According to r²SCAN+rVV10, an isolated slab with 6 metal-atom layers built from bulk P21/c ZrO₂ in the (-111) orientation (nothing adsorbed on either face) (remark: not checked against measurements) has an effective coordination number (ECN) in cation layer 1 from the surface, top and bottom averaged of 5.8, an effective coordination number (ECN) in cation layer 2 from the surface, top and bottom averaged of 6.8 and an effective coordination number (ECN) in cation layer 3 from the surface, top and bottom averaged of 6.7. At the r²SCAN+rVV10 level, a free-standing (211) film of 5 cation layers cut from antipolar orthorhombic (Pbca) HfO2 (indexed on a 10.0 × 5.2 × 5.0 Å cell, bare) (remark: not checked against measurements) shows an effective coordination number (ECN) in cation layer 1 from the surface, top and bottom averaged of 5.7, an effective coordination number (ECN) in cation layer 2 from the surface, top and bottom averaged of 6.9 and an effective coordination number (ECN) in cation layer 3 from the surface, top and bottom averaged of 6.9.